Computed values

Task: estimate the SevenNet-l3i5 (machine-learned potential) result for P substituting for Si (site 2 of 3) in Si5C [I-4m2] (1 in 45) (remark: doubtful: it relaxed to a cell whose proportions differ from the given one's by over 8%).
Answer: substitution energy -0.25 eV